{"formula": "W₃RuS₄", "sg": "P-1", "xc": "MACE-MPA-0 (machine-learned potential)", "formation energy per atom [eV atom⁻¹]": -0.30}